Calculated properties

- pre-reaction complex of the gas-phase ligand exchange SnCl2 + AlH3 → SnHCl + AlH2Cl, singlet state: ωB97X-D3(BJ) d(Al–Cl) for the bond formed by the reaction 4.36 Å, Al–Cl Mayer BO (bond made in the reaction) 0.04
- P21/c ZrO2 with 6.25% of the cations replaced by Gd, charge-balanced by O vacancies at 1.56% site concentration, in-plane lattice fixed to the polar phase's (001) plane at -2% biaxial strain, most stable orientation of this phase, one Zr30Gd2O63 special quasirandom structure: HSE06 on r2SCAN+rVV10 geometries (remark: not checked against measurements) energy referenced to the polar Pca21 film -31.0 meV per formula unit